Calculated properties

Stillinger-Weber (force field) gives ordered Cd0.25Hg0.75Se0.125S0.125Te0.75 (space group R3m) an elastic Debye temperature of 159.4 K.
r²SCAN+rVV10 predicts that the (110) surface of MnFeNi (space group I4mm) (3.4 Å film) has a net moment of 2.6 μB/atom.
r2SCAN meta-GGA gives the (111) surface of vacancy-ordered double perovskite Rb2SnCl6 (space group Fm-3m) (17.5 Å film) an electron affinity of 4.0 eV.
DFT (PBEsol) predicts that Zn$_2$SeS (space group Cm) has a density of 4.827 g/cm³, a mean distance to the nearest neighbour of 2.355 Å, a lattice constant a of 14.40 Å, a lattice constant b of 3.883 Å, a lattice constant c of 6.722 Å and a β of the conventional cell of 117.8 °.
PBE+D3(BJ) gives a 2D sheet of Nb$_2$NiS$_5$ (space group Cmcm) (N = 2 layers) a work function of 5.6 eV.
r2SCAN meta-GGA predicts that β-quartz GeO2 (space group P6222) has a mean electron mass of 0.39 m_e.
SevenNet-0 (machine-learned potential) predicts that Cu$_3$Se$_2$(100) surface (space group P-42$_1$m) (9.6 Å thick) has a surface energy of 0.8 J/m2.
DFT (PBEsol) gives monoclinic copper germanium sulfide a shortest distance between two atoms of 2.229 Å.
DFT (PBE) predicts that Co$_5$Ru (space group P2/m) has an energy of formation of 0.1 eV/atom.
DFT (PBE) gives Pd$_6$Ba$_3$P$_3$SbAs$_2$ (space group Cm) (remark: doubtful: it includes the strain energy of another functional's geometry) an energy of mixing from BaPd2PAs and BaPd2PSb in the P4mm structure of 4.984 meV/atom.
DFT (PBEsol) gives a neutral vacancy on the nitrogen sublattice (VN) (next to 3 Ge and 1 Si) in ZrGe$_3$Si$_2$N$_8$ (space group R-3m) (28-site supercell) a mean outward shift of the defect site's first shell of neighbours of 0.263 Å and a largest shift of a host atom of 1.123 Å.
DFT (PBEsol) predicts that a neutral vacant Ti site (Va_Ti) (next to 12 Co, 2 Nb and 2 Ti) in orthorhombic Ti-Nb-W-Co compound Ti2NbWCo8 (space group No. 25) (simulation box of 24 atoms) has a density of states within about 0.4 eV of the Fermi level of 1.466 states/eV per atom, a spin polarisation near the Fermi level of -4.18 % and a largest spin moment on one atom of 0.152 μB.
PBE+D2 gives the neutral sulfur self-interstitial (S$_{i}$) in MoSSe (space group P-6m2) (24-atom supercell, referenced to the pure elements) (remark: doubtful: it includes the strain energy of another functional's geometry) a defect formation energy of 2.2 eV.
SevenNet-l3i5 (machine-learned potential) gives VTi$_2$HfO$_8$ (space group P-1) a transverse speed of sound in a polycrystal of 4.026 km/s and an elastic Debye temperature of 601.3 K.
PET-OMat-S (machine-learned potential) predicts that NiCoGeSi (space group P2$_1$/m) has a volume of 13 Å³/atom.
DFT-LDA predicts that a tantalum atom occupying a titanium lattice site (TaTi) in Sn$_2$TiS$_6$ (space group P-3m1) (substituted fraction x = 1/4) (remark: doubtful) has a net spin moment of the cell of 0.324 μB and a largest spin moment on one atom of 0.059 μB.